Computed values

a bilayer of GaSe-type GaInS2 (S-Ga-In-S from the bottom) on ZrS2 sliding from AbC AbbA to AbC BccB stacking, sites lettered from the bottom, anions in capitals, strained to a common lattice by r2SCAN+rVV10 (remark: not checked against measurements; the shear stress is rough) → peak interlayer shear stress (out of AbC AbbA stacking) 389 MPa
parallel bilayer GaSe sliding from the AbbA BccB to the AbbA CaaC configuration, biaxial strain of -2%, stacking sequence read from the bottom up, capital letters denote anions by r2SCAN+rVV10 (remark: not checked against measurements; the shear stress is rough) → peak interlayer shear stress 243 MPa
bilayer of GaSe-type GaInS2 (S-Ga-In-S from the bottom) on SnS2 sliding from AbC AbbA to AbC BccB stacking, stacking listed bottom to top, anions in uppercase, layers strained to a common in-plane lattice constant by r2SCAN+rVV10 (remark: not checked against measurements; the shear stress is rough) → peak interlayer shear stress (out of AbC BccB stacking) 334 MPa
an antiparallel bilayer of MgCl2 on GaS sliding from AbbA BaC to AbbA CbA stacking, sites lettered from the bottom, anions in capitals, strained to a common lattice by LDA (remark: not checked against measurements) → peak interlayer shear stress (out of AbbA BaC stacking) 229 MPa
bilayer of GaSe-type GaInS2 (S-Ga-In-S from the bottom) on HfSe2 sliding from AbC AbbA to AbC BccB stacking, stacking listed bottom to top, anions in uppercase, layers strained to a common in-plane lattice constant by LDA (remark: not checked against measurements) → peak interlayer shear stress (out of AbC AbbA stacking) 582 MPa
a bilayer of WSiGeN4 (N-Ge-N-W-N-Si-N from the bottom) on WSi2N4 sliding from AbBcBbA BcCaCcB to AbBcBbA CaAbAaC stacking, sites lettered from the bottom, anions in capitals, strained to a common lattice by LDA (remark: not checked against measurements) → peak interlayer shear stress (out of AbBcBbA BcCaCcB stacking) 543 MPa